O vacancy with added H near the interface of SiO2 on the polar faces of 4H-SiC, d = 0.9 Å into a-SiO₂ from interface 1, 4H-SiC(0001) Si face / a-SiO₂ by HSE06 hybrid DFT (remark: one site in one model; shallow levels aren't counted; the passivant doesn't stay bonded at the defect) → stable charge state q at E_F = E_V (4H-SiC) 1 e, stable charge state at the CBM of 4H-SiC -1 e